Computed values

Tl2PbGeS4 (space group P21/c) was studied in r²SCAN+rVV10, where its mean net atomic charge of Tl from Bader analysis equals 0.62 e, its mean net atomic charge of Pb from Bader analysis equals 1.08 e, its mean net atomic charge of Ge from Bader analysis equals 1.40 e and its mean net atomic charge of S from Bader analysis equals -0.93 e.